Calculations on a vacancy of Si next to interstitial O in diamond cubic Si in Fd-3m (charge +1, spin 1/2, about C2v symmetry, nucleus: Si with 4 Si at 2.35 Å, 3.86 Å from the atom with the most spin, mean of 2 alike) with DD-PBE0 on HSE06 geometries (remark: the isotropic part lacks core polarization) yield an isotropic HFCC of ²⁹Si of -7.73 MHz and a ²⁹Si dipolar hyperfine coupling T (A∥ = a$_{iso}$ + 2T) of 0.63 MHz.

Calculations on a complex of an arsenic atom occupying a silicon lattice site and a carbon atom occupying an oxygen lattice site in quartz (silicon dioxide) in P3$_{2}$21 (charge 0, spin 1/2, about C1 symmetry, nucleus: Si with 3 O at 1.60 to 1.63 Å and 1 C at 1.85 Å, 1.85 Å from the atom with the most spin) with hybrid DFT (HSE06) (remark: the isotropic part lacks core polarization) yield an isotropic HFCC of ²⁹Si of 48.1 MHz and a ²⁹Si dipolar hyperfine coupling T (A∥ = a$_{iso}$ + 2T) of -2.07 MHz.

With r2SCAN on HSE06 geometries, we obtain for Cl on C's site next to a vacancy of Si in 4H-SiC in P63mc (4H polytype, charge +1, spin 1, on the hexagonal site of Si and the quasi-cubic site of C, about Cs symmetry, nucleus: Si with 4 C at 1.83 to 1.91 Å, 1.83 Å from the atom with the most spin, mean of 2 alike) (remark: the isotropic part lacks core polarization) an isotropic HFCC of ²⁹Si of 13.4 MHz and a ²⁹Si dipolar hyperfine coupling T (A∥ = a$_{iso}$ + 2T) of -0.12 MHz.

Calculations on interstitial tantalum in beta-trisilicon tetranitride in P6$_{3}$/m (charge -2, spin 1/2, about C1 symmetry, nucleus: Si with 4 N at 1.83 to 1.93 Å, 2.85 Å from the atom with the most spin) with DD-PBE0 on HSE06 geometries (remark: a lower, rearranged state exists; the isotropic part lacks core polarization) yield an isotropic HFCC of ²⁹Si of 38.5 MHz and a ²⁹Si dipolar hyperfine coupling T (A∥ = a$_{iso}$ + 2T) of 1.42 MHz.

With r2SCAN on HSE06 geometries, we obtain for O on N's site in Si2N2O in Cmc21 (charge -2, spin 1/2, about C1 symmetry, nucleus: Si with 1 O at 1.64 Å and 3 N at 1.71 to 1.73 Å, 3.17 Å from the atom with the most spin) (remark: this charge is never the stable one; the isotropic part lacks core polarization) an isotropic HFCC of ²⁹Si of -49.9 MHz and a ²⁹Si dipolar hyperfine coupling T (A∥ = a$_{iso}$ + 2T) of -2.62 MHz.